crystal, space group, system, theory, remark, result
the reaction Rh(EtCp)(cod)* + O* → Rh(EtCp)* + cyclo[CH(O)CH2CH2CHCHCH2CH2CH]* on Rh(111) precovered with 7.6 O per nm², -, "1.57 nm² cell, cod: 1,5-cyclooctadiene", r²SCAN+rVV10//rev-vdW-DF2, "the same calculation in rev-vdW-DF2 missed its lab check on clean surfaces' barriers; includes a transfer of charge that depends on the cell, and is probably overstated; the layer has a lower arrangement that the search missed; the barrier may be too high, as the path starts above the reactants' lowest state; the layer rearranges into a higher form than its reference, and a lower one may exist; the search may have missed a lower arrangement of the layer; only an estimate, as no saddle converged; the slab's lower magnetic state isn't used", activation barrier from the separately adsorbed reactants 2.50 eV
cubic BAs, -, "H_i, net magnetization 0 μB (q = +1), 1 μB (q = 0)", r2SCAN, "from an extrapolated curve; such barriers missed their lab check, and real ones can be far lower", classical capture barrier from the configuration-coordinate curves (electron capture at charge +1) 0.62 eV
hydrogen interstitial (H_i) in amorphous In-Sn oxide with In:Sn = 5:1, -, -, HISS, "a learned potential made the glass; not checked against measurements; some of its traps are shallow in r2SCAN, and may ionise in a larger cell", "standard deviation over samples of the transition level (+1/-1, between each charge's most stable site) 0.27 eV"
"PF* → F* + P* step on Ni–Si-terminated NiSi(010), lattice setting b < a < c", -, -, r²SCAN+rVV10//rev-vdW-DF2, the same calculation in rev-vdW-DF2 missed its lab check, activation barrier from the adsorbed reactant 0.91 eV
diamond cubic Si, Fd-3m, "S on Si's site next to Zn on Si's site, charge +1, spin 1/2, about Cs symmetry, nucleus: Si with 4 Si at 2.35 to 2.37 Å, 2.36 Å from the atom with the most spin, mean of 2 alike", r²SCAN on HSE06 geometries, probably depends on the cell's size; the isotropic part lacks core polarization, isotropic ²⁹Si hyperfine coupling a -9.02 MHz; axial ²⁹Si hyperfine coupling b (A∥ = a + 2b) -4.57 MHz
"hydroxylated (-111) surface of monoclinic HfO2 (2.3 terminal OH/nm², 2.3 bridging OH/nm², 2.3 H2O/nm²)", -, "S atom (in SH; bonded to H, and to Hf of the surface; accepting 2 H bonds from O) of reacted H2S (split into SH (on Hf) and H (on O)), adsorbed at an areal density of 0.76/nm²", HSE06 ΔSCF on r²SCAN+rVV10 geometries, not checked against measurements; other products may be lower, core-level S 2p3/2 binding-energy shift (relative to S bonded to 2 H in gaseous H2S) -3.86 eV
bimolecular gas-phase exchange WBr5 + SiH2I2 → WBr4I + SiH2BrI, -, -, ωB97X-D3(BJ), -, W-Br distance (reacting bond in the first reactant) 2.39 Å; W-Br Mayer bond order (reacting bond in the first reactant) 1.20; Hirshfeld charge on the W in the first reactant 0.39 e; Si-I distance (reacting bond in the second reactant) 2.41 Å; Si-I Mayer bond order (reacting bond in the second reactant) 1.18; Hirshfeld charge on the Si in the second reactant 0.24 e
α-cristobalite SiO2(101) with 4.9 single Si-OH groups per nm², -, "reaction O-La(C5H5)2* + O3 → O-La(C5H5)(C5H5O3)* (oxidant's insertion; following O-H* + LaCp3 → O-La(C5H5)2* + CpH; the grafted La is bonded to two O and two OH of the surface), surface cell area 1.63 nm²", transition-state theory on r²SCAN+rVV10, not checked against measurements; one determinant describes ozone poorly; other bonds change too, "log10 of the rate of crossing the barrier in s⁻¹ (from the gas at 1 Torr, per free site, 100 °C) 3.8; log10 of the rate of crossing the barrier in s⁻¹ (from the gas at 1 Torr, per free site, 200 °C) 3.2; log10 of the rate of crossing the barrier in s⁻¹ (from the gas at 1 Torr, per free site, 300 °C) 2.9; log10 of the rate of crossing the barrier in s⁻¹ (from the gas at 1 Torr, per free site, 400 °C) 2.7"